DFT results

r2SCAN gives BaPbSn2O6 [#38] (-3% equibiaxial strain in (100)) a lattice parameter a of 8.390 Å, a unit-cell parameter b of 5.639 Å, a lattice parameter c of 5.669 Å, a density of 8.395 g/cc, a nearest-neighbor distance averaged over all atoms of 2.142 Å and a shortest Pb–neighbor distance in the first coordination shell of 2.465 Å.